1. Co₂MoTi₃ (P4/mmm, no. 123), (101) facet, 8.6 Å film: hybrid DFT (HSE06) (remark: doubtful: it includes the strain energy of another functional's geometry) surface energy 2.69 J/m²
2. Ga₃PdPt₂Mg₃ (P6̄2m, no. 189), (101̄0) facet, 6.0 Å film: SevenNet-0 (machine-learned potential) surface energy 1.17 J/m²
3. RhLaAsF (P4/nmm, no. 129), (101) facet, 10.9 Å film: HSE12s (remark: doubtful: it includes the strain energy of another functional's geometry) surface energy 1.07 J/m²
4. W₂TaB₄ (Immm, no. 71), (010) facet, 8.0 Å film: DFT (PBEsol) surface energy 3.73 J/m²
5. ZrPdSb₂ (P4/nmm, no. 129), (100) facet, 6.3 Å film: PET-OMAD-S (machine-learned potential) surface energy 1.02 J/m²
6. Cr₄W₃V (P4/mmm, no. 123), (110) facet, 8.4 Å film: HSEsol (remark: doubtful: it includes the strain energy of another functional's geometry) surface energy 3.95 J/m²
7. CuAg₉ (P4/m, no. 83), (110) facet, 9.0 Å film: r2SCAN+D3(BJ)-ATM+SOC (remark: doubtful: it includes the strain energy of another functional's geometry) surface energy 1.37 J/m²
8. Rh₄Ir₅ (I4/mmm, no. 139), (001) facet, 7.6 Å film: DFT (r2SCAN) surface energy 3.02 J/m²
9. In4GaP4Sb (Imm2), (010) surface, 8.4 Å film: DFT (r2SCAN) surface energy 0.61 J/m²
10. YSO (Cmce, no. 64), (110) facet, 10.2 Å film: DFT (PBEsol) surface energy 1.18 J/m²
11. FeB-type zirconium monogermanide, (001) facet, 5.4 Å film: DFT (r2SCAN) surface energy 1.36 J/m²
12. AgYS₂ (P4̄2₁m, no. 113), (001) facet, 12.2 Å film: DFT (r2SCAN) surface energy 0.63 J/m²
13. ThPo₂Br₂ (C2/m, no. 12), (001) facet, 6.7 Å film: DFT (PBEsol) surface energy 0.07 J/m²
14. Al₄Cu₃Ag₂Ti (Cm, no. 8), (010) facet, 8.3 Å film: r2SCAN+D3(BJ)-ATM surface energy 1.35 J/m²
15. ZnCd₅Te₆ (P31m, no. 157), (101̄0) facet, 13.6 Å film: DFT (r2SCAN) surface energy 0.24 J/m²
16. BiHf₄AsP₂ (P6̄m2, no. 187), (112̄0) facet, 5.6 Å film: MACE-MPA-0 (machine-learned potential) surface energy 1.48 J/m²
17. Zn₂Ag₂MgSr (P3̄m1, no. 164), (101̄0) facet, 11.7 Å film: DFT (PBEsol) surface energy 1.09 J/m²
18. Al₃Pd (Pnma, no. 62), (100) facet, 6.7 Å film: BEEF-vdW (remark: doubtful: it includes the strain energy of another functional's geometry) surface energy 1.16 J/m²
19. Sc2Te3 (P21/m), (010) surface, 4.1 Å film: MS1 (remark: doubtful: it includes the strain energy of another functional's geometry) surface energy 0.37 J/m²
20. ZnCuNiY (R3m, no. 160), (112̄0) facet, 8.3 Å film: DFT (PBEsol) surface energy 1.53 J/m²
21. SnAu (Pnma, no. 62), (100) facet, 17.3 Å film: DFT (r2SCAN) (remark: doubtful) surface energy 0.72 J/m²
22. CoW₂ (I4/mcm, no. 140), (100) facet, 11.8 Å film: DFT (PBEsol) surface energy 3.82 J/m²
23. AuPtTi (P4/nmm, no. 129), (001) facet, 8.5 Å film: hybrid DFT (HSE06) (remark: doubtful: it includes the strain energy of another functional's geometry) surface energy 1.80 J/m²
24. Al₃Ga₂PtSc₃ (P6̄2m, no. 189), (101̄0) facet, 17.3 Å film: hybrid DFT (HSE06) (remark: doubtful: it includes the strain energy of another functional's geometry) surface energy 1.78 J/m²